DFT results

| Compound | Space group | Case | Theory | Remark | Result |
|---|---|---|---|---|---|
| monoclinic hafnium(IV) oxide | P21/c, #14 | V_O-Sn_Hf associate, on O bonded to 3 Hf at 2.08 Å on average, magnetization 0 μB per cell at charge +2 and 1 μB per cell at charge +1, not the lowest-energy form at charge +1 | r2SCAN | one charge is never the lowest (negative U); such energies were too low in their lab check | vertical emission energy for radiative electron capture at charge state +2 0.59 eV; vertical optical ionization energy, electron to the conduction band, initial charge state +1 3.52 eV |
| wurtzite GaN | P63mc | P on N's site, net spin 1 μB at charge +1 and 0 μB at charge 0 | HSE06 | such energies were too low in their lab check | vertical emission energy for radiative electron capture at charge state +1 2.63 eV; E_abs for hole photoemission to the valence band from q = +1 (vertical) 0.59 eV |
| elemental silicon | - | Nb_i center, total spin moment of 3 μB in the +2 charge state and 2 μB in the +1 charge state | HSE06 | such energies were too low in their lab check | vertical emission energy for radiative electron capture at charge state +2 0.84 eV; vertical optical ionization energy, electron to the conduction band, initial charge state +1 1.00 eV; vertical emission energy for radiative capture of a hole by the defect in charge state +1 0.14 eV; E_abs for hole photoemission to the valence band from q = +2 (vertical) 0.30 eV |
| beta-carborundum | - | V_Si center, total spin moment of 0 μB in the 0 charge state and 1 μB in the -1 charge state, with a metastable structure in the -1 charge state | HSE06 | the spin is unsure; may be a broken-symmetry spin state; such energies were too low in their lab check | vertical emission energy for radiative electron capture at charge state 0 0.38 eV; vertical optical ionization energy, electron to the conduction band, initial charge state -1 0.89 eV; vertical emission energy for radiative capture of a hole by the defect in charge state -1 1.34 eV; E_abs for hole photoemission to the valence band from q = 0 (vertical) 1.85 eV |
| α-quartz SiO2 | P3221 | As on O's site, net spin 0 μB at charge +3 and 1 μB at charge +2 | DD-r²SCAN | it has rearranged away from the named sites; a lower electronic state was found; an unsure charge correction; a lower state was found; such values missed their lab check | vertical emission energy for radiative electron capture at charge state +3 5.58 eV; vertical optical ionization energy, electron to the conduction band, initial charge state +2 9.79 eV; vertical emission energy for radiative capture of a hole by the defect in charge state +2 0.79 eV; E_abs for hole photoemission to the valence band from q = +3 (vertical) 5.00 eV |
| β-trisilicon tetranitride | - | V_N-Ge_Si associate, on N bonded to 3 Si at 1.74 Å on average, magnetization 0 μB per cell at charge -1 and 1 μB per cell at charge -2, not the lowest-energy form at charge -1 | DD-r²SCAN | such values missed their lab check | vertical emission energy for radiative electron capture at charge state -1 0.70 eV; vertical optical ionization energy, electron to the conduction band, initial charge state -2 2.78 eV; vertical emission energy for radiative capture of a hole by the defect in charge state -2 4.17 eV; E_abs for hole photoemission to the valence band from q = -1 (vertical) 6.25 eV |
| monoclinic gallium sesquioxide | - | V_Ga center, gallium site having 4 oxygen neighbours, mean distance 1.84 Å, excess of spin-up over spin-down worth 3 μB at charge +2 and 2 μB at charge +1 | HISS | the same atoms are lower as another defect; the spin is unsure; such values missed their lab check | vertical emission energy for radiative electron capture at charge state +2 2.79 eV |
| zinc-blende SiGe | F-43m | Re on Si's site, an ordered alloy, net spin 1 μB at charge 0 and 0 μB at charge -1 | r2SCAN | such energies were too low in their lab check | vertical emission energy for radiative electron capture at charge state 0 0.49 eV; vertical optical ionization energy, electron to the conduction band, initial charge state -1 0.58 eV; vertical emission energy for radiative capture of a hole by the defect in charge state -1 0.20 eV; E_abs for hole photoemission to the valence band from q = 0 (vertical) 0.28 eV |